| crystal | symmetry | case | method | remark | result |
|---|---|---|---|---|---|
| wurtzite gallium nitride | - | substitutional arsenic on the nitrogen site paired with substitutional calcium on the gallium site (AsN–CaGa), charge +2, spin 1/2, about C1 symmetry, nucleus: N with 3 Ga at 1.89 to 1.94 Å and 1 Ca at 2.17 Å, 3.13 Å from the atom with the most spin | DD-PBE0 on HSE06 geometries | - | a_iso(¹⁴N) 8.28 MHz; dipolar hyperfine coupling T of ¹⁴N (A∥ = A_iso + 2T) 4.34 MHz; ¹⁴N quadrupole coupling constant e²qQ/h -2.38 MHz; integrated spin magnetization in the atom's Voronoi volume 0.084 electrons |
| wurtzite aluminum nitride | P63mc, hexagonal | substitutional calcium on the aluminum site paired with substitutional silicon on the aluminum site (CaAl–SiAl), charge +1, spin 1/2, about C1 symmetry, nucleus: N with 3 Al at 1.90 to 1.94 Å and 1 Ca at 2.22 Å, with the most spin | r2SCAN on HSE06 geometries | in a test radical the isotropic part was over 25% off the all-electron value | a_iso(¹⁴N) 42.5 MHz; dipolar hyperfine coupling T of ¹⁴N (A∥ = A_iso + 2T) 33.6 MHz |